{"formula": "(100)-oriented V3Co7 surface", "sg": "C2/m", "case": "12.4 Å film", "xc": "r2SCAN+rVV10", "remark": "doubtful", "E_surf [J/m^2]": 2.58}
{"formula": "Ti3V2C5", "sg": "C2/m", "xc": "r2SCAN+SOC", "formation energy [eV atom⁻¹]": -0.86}
{"formula": "La7Ac", "sg": "Fm-3m", "xc": "DFT (r2SCAN)", "compression modulus [GPa]": 23}
{"formula": "In4GaAs4Sb", "sg": "Cm", "xc": "DFT-PBEsol", "modulus of rigidity (Hill average) [GPa]": 27.08, "Young's modulus E in the Hill approximation [GPa]": 69.64, "Poisson's ratio (Hill)": 0.286, "Vickers hardness (empirical model) [GPa]": 4.089, "longitudinal acoustic velocity (polycrystalline average) [km s⁻¹]": 4.015, "S-wave velocity of the polycrystalline material [km s⁻¹]": 2.198}
{"formula": "Pd2SnTe3Se3", "sg": "Cm", "case": "neutral missing selenium atom (next to 2 Pd and 1 Sn), 27-atom cell, from the pure elements", "xc": "hybrid DFT (HSE06)", "remark": "doubtful: it includes the strain energy of another functional's geometry", "formation enthalpy [eV]": 0.62}
{"formula": "(001)-oriented BaTeSe2 surface", "sg": "C2/c", "case": "10.8 Å film", "xc": "PET-OMat-S (machine-learned potential)", "E_surf [J/m^2]": 0.16}
{"formula": "(001)-oriented alpha-AgVO3 surface", "case": "7.9 Å film", "xc": "MACE-MPA-0 (machine-learned potential)", "E_surf [J/m^2]": 0.36}
{"formula": "ordered Ba0.8Sr0.2O", "sg": "I4/m", "case": "hydrogen dopant on an oxygen site (next to 4 Ba and 2 Sr), 1 in 20", "xc": "hybrid DFT (HSE06)", "computed largest energy gap near the Fermi level [eV]": 3.476, "computed HOMO-LUMO gap [eV]": 0.000}
{"formula": "(110)-oriented YInBi2 surface", "sg": "P4/mmm", "case": "11.8 Å film", "xc": "DFT (r2SCAN)", "N(E) within ~0.2 eV of EF [states/eV per atom]": 0.503}
{"formula": "Mn2CoNi", "sg": "I-4m2", "xc": "hybrid DFT (HSE06)", "remark": "doubtful: it includes the strain energy of another functional's geometry", "formation energy [eV atom⁻¹]": 0.26}
{"formula": "FePdSb4", "sg": "P21/c", "case": "(001) surface, 12.8 Å film", "xc": "hybrid DFT (HSE06)", "N(E) within ~0.2 eV of EF [states/eV per atom]": 0.364}
{"formula": "Cs2Pb2STe2", "sg": "C2/m", "xc": "DFT (r2SCAN)", "a-axis lattice constant [Å]": 15.51, "lattice parameter b [Å]": 5.385, "c-axis length [Å]": 8.682}